Computed values

Calculations on a bilayer of WSiGeN4 (N-Ge-N-W-N-Si-N from the bottom) on MoSi2N4 in AbBcBbA BaAcAaB stacking (sites lettered from the bottom, anions in capitals, strained to a common lattice) with LDA (remark: not checked against measurements) yield a valence band maximum relative to the vacuum above of -4.819 eV and a conduction band minimum relative to the vacuum above of -3.393 eV. With optB86b-vdW, we obtain for a 6L MoS2 stack with AbA BcB AbA CaC BcB CaC stacking (sites labeled bottom to top, uppercase for anions and lowercase for cations) (remark: not checked against measurements) a valence band maximum relative to the vacuum above of -5.427 eV and a conduction band minimum relative to the vacuum above of -4.522 eV.